First-principles data

PBE+D3(BJ) run on Sn2S2TeSe [P3m1, no. 156], 1/1 SL finished: volume = 25 Å³ per atom
PBEsol run on Li2VSeS [Cmm2, no. 35], 2/2 SL finished: net moment = 0.5 μB per atom
PBE run on CsKNa2Au4 [Pmmm, no. 47], 1/1 SL finished: mean distance from K to its 14 nearest neighbours = 3.698 Å
PBE+D3(BJ) run on HfSTe, 2D sheet, 2L, θ = 180°, S atop S (remark: doubtful) finished: work function = 4.7 eV